Formula & Symmetry & Case & Method & Density of electronic states g(E) within roughly 0.4 eV on either side of the Fermi level [states/eV per atom] \\
\hline
Y5InGa2 & Fmmm & Tl substituting for In, 1 in 4 & r²SCAN & 0.825 \\